Calculated properties

Sb₂SeTe₂ (R3m), 2D sheet, 2 layers by MACE-MPA-0+D3(BJ) (machine-learned potential) => cleavage energy 0.51 J m⁻²
(1 0 0)-oriented In₂PBr surface (Pmn2₁), 4.1 Å film by DFT-PBEsol => conduction band minimum below the vacuum level 4.42 eV
(0 1 0)-oriented Mg₂CdHgTe₄ surface (Cm), 9.3 Å film by DFT-PBE => average distance from each atom to its closest neighbor 2.789 angstrom, film thickness measured between the outermost atomic centers 7.526 angstrom, smallest interatomic separation 2.757 angstrom
(1 1 0)-oriented B1 ScP surface, 3.7 Å film by DFT (LDA) => ionization energy 4.92 eV
(1 0 0)-oriented ScB₂N₃ surface (C2/m), 10.6 Å film by DFT (LDA) => conduction band minimum below the vacuum level 4.67 eV
AgP2BiSe6 (R-3), sheet, 3 layers by r²SCAN+D3(BJ) (remark: doubtful) => conduction band minimum below the vacuum level 4.05 eV
Ga₈Se₅S₃, neutral sulfur vacancy (V_S) (site 1 of 3) in a sheet, 32-atom cell by DFT-PBEsol => out-of-plane distance between the outermost atoms 4.851 angstrom, mean outward relaxation of the nearest neighbours around the defect -0.224 angstrom, greatest distance moved by any host atom 0.435 angstrom
(112̄0)-oriented MgCd₂ZnS₄ surface (P3m1), 4.0 Å film by PW91 => ionization energy 6.40 eV
Pt₂SSe₂Te (Pm), arsenic-on-tellurium substitution (As_Te), 25% As by DFT-r2SCAN => near-Fermi-level density of states (DOS, window half-width ≈ 0.4 eV) 0.222 states/eV per atom
PtNiGe₂ (Pmc2₁) by DFT-PBEsol => cell volume per atom 14.8 A^3/atom
ZrTiS₂Se₂ (Pm) by r²SCAN+D3(BJ) => cell parameter a 5.930 angstrom, lattice parameter b 3.606 angstrom, lattice constant c 6.249 angstrom
Fe (I4/mmm), neutral N interstitial, 32-atom cell by DFT-PBE => near-Fermi-level density of states (DOS, window half-width ≈ 0.4 eV) 1.257 states/eV per atom, spin polarisation in the vicinity of the Fermi level 4.65 %, total spin magnetic moment of the cell 4.166 μB, max. atomic spin moment m_s 1.820 μB